Au<sub>2</sub>O<sub>3</sub> in Fdd2, no. 43, H at an interstitial site (H<sub>i</sub>), equilibrated with the crystal's decomposition phases by r2SCAN with HSE06 band edges (remark: further charges may be stable) → formation energy in the +1 charge state with the Fermi level at the valence band maximum -0.80 eV